First-principles data

compound & case & functional & result \\
\hline
Pca2₁ HfO2 with 6.25% Al on cation sites, compensated by vacancies on 1.56% of O sites & (001) layer biaxially strained by -2%, one Hf30Al2O63 quasirandom cell, no configurational averaging & r2SCAN+rVV10 & ECN of Al 5.3; average bond distance of Al to its bonded neighbors 1.913 angstrom; ECN of Hf 6.7; average bond distance of Hf to its bonded neighbors 2.111 angstrom; ECN of O 3.4; average bond distance of O to its bonded neighbors 2.095 angstrom \\
wurtzite-type AlN with zinc substituted on 4.17% and silicon on 4.17% of the cation sites & fully relaxed Al44Zn2Si2N48 supercell, one special quasi-random structure & r2SCAN+rVV10 & ECN of Al 4.0; average bond distance of Al to its bonded neighbors 1.887 angstrom; ECN of Zn 4.0; average bond distance of Zn to its bonded neighbors 2.016 angstrom; ECN of Si 4.0; average bond distance of Si to its bonded neighbors 1.774 angstrom \\